PBEsol on r²SCAN+rVV10 geometries run on free film of θ (C2/m) Al2O3, with water at a chemical potential of -1.0 eV from a free molecule's energy at 0 K, from bulk and surface energies alone (remark: the same calculation in r2SCAN+rVV10 missed its lab check; rough under about 2 nm) finished: thickness below which it is more stable than the α (corundum, R-3c) phase (at that phase's density) = 0.62 nm